First-principles data

crystal; space group; system; functional; remark; surface energy [J/m^2]
tetragonal BaPb2Bi2(110) slab; No. 139; -; r2SCAN+rVV10; -; 0.4
orthorhombic Ca3Ni4Si4(107) slab; No. 71; spin polarization neglected; r²SCAN; -; 1.2
monoclinic Bi3FeO7(001) slab; No. 4; -; r2SCAN+U; -; 0.5
Sn6SiO8; P63mc; (10-10) surface; r²SCAN; -; 0.2
ZnAlSbTe; Pmm2; (010) surface; r²SCAN; -; 0.4
tetragonal CaSc4Au5(001) slab; No. 123; -; r²SCAN; -; 1.1
cubic TiVTc2(210) slab; No. 225; -; r²SCAN; -; 3.2
monoclinic Sr2Al2Si3(111) slab; No. 12; -; r²SCAN; -; 0.7
weberite-type calcium pyroantimonate(110) slab; -; -; r²SCAN; -; 1.3
rhombohedral molybdenum triboride (MoB3); No. 166; (01-15) surface plane; r²SCAN; -; 3.3
MoPd7; I4/mmm; (116) surface; r²SCAN; -; 1.8
rhombohedral Zn3Al2Te6(10-10) slab; No. 146; -; r²SCAN; may be polar; 0.4
Cu2SiTe3; Cc; (001) surface; r2SCAN+rVV10; may be polar; 0.5
hR3-calcium disilicide(0001) slab; -; -; r2SCAN+rVV10; -; 1.3
spinel LiTi2O4(100) slab; No. 227; -; r²SCAN; -; 1.1
Nb2O3; C2/c; (31-1) surface; r²SCAN; -; 1.6
orthorhombic ZnBe2Se3(100) slab; No. 36; -; r2SCAN+rVV10; -; 0.6
monoclinic Ba6BiP3(10-3) slab; No. 11; -; r2SCAN+rVV10; -; 0.6
Ba2Sn; Pnma; (100) surface; r2SCAN+rVV10; -; 0.6
monoclinic Nd3GdAl4O12(121) slab; No. 6; -; r²SCAN; -; 1.6
tetragonal LaRhBi2(001) slab; No. 129; -; r2SCAN+rVV10; -; 0.9
PbLa2Te4; I-42d; (211) surface; r²SCAN; -; 0.4
monoclinic Cu2HgSiTe3S(010) slab; No. 8; -; r2SCAN+rVV10; -; 0.6
orthorhombic mercury dichloride (HgCl2); No. 62; (211) surface plane; r2SCAN+rVV10; -; 0.2